Calculated properties

Compound  Case  Method  Remark  Result
otherwise H-terminated Si(110)  band of the antisymmetric Si-H stretch of SiH3 bonded to Si (one mode per cell) at the reacting site after the step Si2H6(g) → Si2H5* + H* (at two bonded surface atoms (bare Si and bare Si)), lateral cell size 1.3 nm²  r2SCAN+rVV10  the product may have lower forms  mean length of the bonds involved in the stretch 1.483 Å; bond-parallel Cartesian force constant k$_∥$ between the two bonded atoms 16.8 eV/Å²
low-cristobalite SiO$_2$(101) (single-silanol coverage: 4.9 nm⁻²)  band of the Mo-N stretch of NH2 bonded to Mo (mixed with the wag of NH2 bonded to Mo; one mode per cell) at the reacting site after the step O-MoCl4* + NH3 → O-MoCl3(NH2)* + HCl (earlier: MoCl5 binds at O-H and loses Cl as HCl), lateral cell size 1.6 nm²  GGA-PBEsol  the product may have lower forms  mean length of the bonds involved in the stretch 1.911 Å
β-Si$_3$N$_4$(0001) with surface densities of 6.0 nm⁻² for NH$_2$ and 6.0 nm⁻² for NH  band of the symmetric N-H stretch of hydrogen-bonded NH2 bonded to Si (one mode per cell) at the reacting site before the step N-MoCl4* + NH3 → N-MoCl3(NH2)* + HCl (earlier: MoCl5 binds at N-H and loses Cl as HCl; one surface proton had also moved), lateral cell size 1.5 nm²  r2SCAN+rVV10  -  mean length of the bonds involved in the stretch 1.014 Å; bond-parallel Cartesian force constant k$_∥$ between the two bonded atoms 40.6 eV/Å²; hydrogen-bond length from H to Cl or N 2.43 Å